Simulation summary

compound, space group, system, theory, remark, surface energy [J/m²]
tetragonal SrZn2InGa, "I4mm, no. 107", "(100) face, 6.6 Å film", DFT (LDA), doubtful: it includes the strain energy of another functional's geometry, 1.18
Ti2TaMo6, C2/m, "(010) surface, 19.8 Å film", optB88-vdW, doubtful: it includes the strain energy of another functional's geometry, 2.82